{"formula": "Zn2BeWN4", "sg": "#31", "xc": "r²SCAN", "field gradient Vzz (Zn) [×10²¹ V/m²]": 2.95, "field gradient's asymmetry (Zn)": 0.92, "quadrupole coupling size (Zn) [MHz]": 8.70, "highest NQR line (Zn) [MHz]": 2.33, "field gradient Vzz (Be) [×10²¹ V/m²]": 0.095, "field gradient's asymmetry (Be)": 0.67}
{"formula": "RbYHgI6", "sg": "#149", "xc": "r2SCAN+rVV10", "field gradient Vzz (I) [×10²¹ V/m²]": -21.9, "field gradient's asymmetry (I)": 0.83, "quadrupole coupling size (I) [MHz]": 364, "highest NQR line (I) [MHz]": 99.0}
{"formula": "Y2Au3Ga6", "sg": "P-62m", "xc": "r²SCAN", "field gradient Vzz (Y) [×10²¹ V/m²]": -2.28, "field gradient's asymmetry (Y)": 0.00}
{"formula": "YMnFeP2", "sg": "#119", "xc": "r²SCAN", "field gradient Vzz (Y) [×10²¹ V/m²]": -3.26, "field gradient's asymmetry (Y)": 0.32, "field gradient Vzz (Mn) [×10²¹ V/m²]": -1.27, "field gradient's asymmetry (Mn)": 0.75, "quadrupole coupling size (Mn) [MHz]": 10.1, "highest NQR line (Mn) [MHz]": 2.80}